First-principles data

With rev-vdW-DF2, we obtain for SnGeBi2Te5 in R3m (+4.5% shear strain between [1-100] and [0001]) an average nearest-neighbor distance ⟨d_NN⟩ of 3.022 Å, a minimum first-shell distance around Te of 2.859 Å and a longest Te–neighbour distance in the first coordination sphere of 3.411 Å. With DFT-PBE, we obtain for MgHgSe2 in P63mc a density of 5.513 g/cm^3, an average nearest-neighbor distance ⟨d_NN⟩ of 2.634 Å, a lattice parameter a of 4.346 Å, a lattice parameter c of 14.10 Å and a mean bond length between the Hg site and its 4 nearest neighbours of 2.697 Å. Calculations on SnGeSi in Cm (+2.4% equibiaxial strain in (100), other strain components zero) with DFT-PBE yield an average DOS within approximately ±0.4 eV of the Fermi level of 0.140 states/eV per atom, a strain energy E_s of 11.17 meV atom⁻¹ and a mean in-plane stress (negative in compression) of 2.805 GPa. Calculations on LiBiV2O7 in P21 with DFT-r2SCAN yield a maximum site-projected spin moment of 0.000 μB.